Calculated properties

## Cd2Hg3Te5 (space group Imm2, orthorhombic), (100) surface plane, film thickness 9.2 Å
MACE-MPA-0 (machine-learned potential) results
surface energy: 0.12 J/m2

## La2AgAl7 (space group P-4m2), neutral Al vacancy (site 3 of 5), 40-atom cell, from the pure elements
DFT-PBEsol results
formation energy: 0.77 eV

## BaAu2SnSb (space group I-4m2), (100) surface, 9.4 Å film
DFT (LDA) results
remark: doubtful: it includes the strain energy of another functional's geometry
surface energy: 0.89 J/m2

## Sn3S4Se2 (space group R3, rhombohedral), ultrathin sheet, 2L
HISS results
electron effective mass: 0.34 m_e

## Ni2CuAl4 (space group R3m, rhombohedral), (11-20) surface plane, film thickness 4.1 Å
DFT-HSE06 results
calculated band gap: 0.00 eV

## V4Ru4Ir5 (space group I4/m)
DFT-r2SCAN results
formation energy: -0.35 eV/atom

## Ag5SnSe6 (space group C2/m, monoclinic), (010) surface plane, film thickness 17.3 Å
OFR2 results
work function: 4.93 eV

## Ca2Zn7In (space group C222, orthorhombic), Li atom occupying a Zn lattice site (site 3 of 5), sublattice concentration 1/21
DFT-PBEsol results
substitution energy: -0.07 eV

## ZrSn3Se8 (space group P2/m, monoclinic)
r²SCAN+D3(BJ)-ATM results
formation energy: -0.67 eV/atom

## HfZrMoZn (space group F-43m, cubic), (110) surface plane, film thickness 9.3 Å
DFT-r2SCAN results
mean distance to the nearest neighbour: 2.766 Å
distance between the film's outermost nuclei: 7.019 Å
shortest distance between two atoms: 2.688 Å

## NaCl-type lutetium bismuthide
DFT-r2SCAN results
lattice constant a: 6.207 Å
experiment: a = 6.156 Å (NaCl type)

## dinickel boride (space group I4/mcm, tetragonal), Sc atom occupying a Ni lattice site, sublattice concentration 1/16
DFT-r2SCAN results
density of states within about 0.4 eV of the Fermi level: 0.535 states/eV per atom

## SrLa2Ag2Al7 (space group C2/m, monoclinic), neutral La vacancy, 36-atom supercell, elemental reference states
DFT-r2SCAN results
formation energy: 2.75 eV

## LiH2N (space group C2/c, monoclinic)
HISS results
calculated smallest direct gap: 4.861 eV
hole mass (harmonic mean over directions): 1.283 m_e

## RuAl6Si2 (space group P-62m), (10-10) surface, 11.7 Å film
HISS results
remark: doubtful: it includes the strain energy of another functional's geometry
surface energy: 0.79 J/m2

## TaCuAl6 (space group P4/mmm, tetragonal)
r²SCAN+SOC results
density of states within about 0.4 eV of the Fermi level: 0.486 states/eV per atom

## Pt3Pd2, (110) film, about 8 Å thick ({100} on the underlying cubic axes), with Au for the outermost Pd
DFT (LDA) results
density of states within about 0.2 eV of the Fermi level: 1.527 states/eV per atom

## Li2CaY3S6 (space group C2/m)
DFT-r2SCAN results
transverse speed of sound in a polycrystal: 3.446 km/s
elastic Debye temperature: 411.7 K

## HfTiIr4Zn2 (space group I-4m2, tetragonal)
AM05 results
density of states within about 0.4 eV of the Fermi level: 0.412 states/eV per atom

## Sn5GeSe6 (space group C2/m, monoclinic), (010) surface plane, film thickness 18.7 Å
DFT-r2SCAN results
mean distance to the nearest neighbour: 2.830 Å
distance between the film's outermost nuclei: 16.82 Å
shortest distance between two atoms: 2.590 Å

## Cs2CaZn2Se2S2 (space group C2/m, monoclinic)
DFT-PBEsol results
formation energy: -1.24 eV/atom

## CuInSiSe4 (space group I-4, tetragonal), B atom occupying a Si lattice site, sublattice concentration 1/5
DFT-r2SCAN results
calculated widest gap near the Fermi level: 1.491 eV
calculated gap between filled and empty levels: 0.000 eV

## Ti3TaIn2 (space group P4/mmm, tetragonal), (110) surface plane, film thickness 4.6 Å
DFT-HSE06 results
calculated band gap: 0.00 eV

## WMoO6 (space group Pm, monoclinic), ultrathin sheet, number of layers: 1
DFT (LDA) results
remark: doubtful
ionization potential: 9.03 eV